r2SCAN meta-GGA run on Au2GaSe3 (Cc) finished: volume = 24.9 Å³/atom
mBEEF run on BaZrPbO5 (C2/c, #15), +1% biaxial strain in the (100) plane finished: calculated smallest direct gap = 1.670 eV
r2SCAN meta-GGA run on HfZr2Ga4 (Immm, #71) finished: density of states within about 0.2 eV of the Fermi level = 0.395 states/eV per atom
AM05 run on Zr3Ni4Ge4 (Immm, #71), +4.5% shear strain between [100] and [010] finished: density of states within about 0.4 eV of the Fermi level = 0.448 states/eV per atom
GGA-PBEsol run on VMo2Si3C6 (P3m1, #156), +2% uniaxial strain along [1-100] finished: density of states within about 0.4 eV of the Fermi level = 0.312 states/eV per atom, energy relative to the unstrained cell = 3.750 meV/atom, uniaxial stress, positive in tension = 5.349 GPa
r2SCAN meta-GGA run on V2Bi5O12 (C2/m, #12), spins ferromagnetic (remark: doubtful) finished: mean electron mass = 3.00 m_e
HSE06 hybrid DFT run on CdMg2ZnS4 (P3m1, #156) finished: energy of formation = -1.18 eV/atom
PBEsol0 run on C4Cl3CoO4Si (R3, #146), at 1.5 GPa finished: calculated band gap = 6.07 eV